LiAgAsCl6 (C2) by PBEsol -> formation energy per atom -0.9 eV per atom
hexagonal NbPdSi (No. 189) by PBEsol -> formation energy per atom -0.7 eV per atom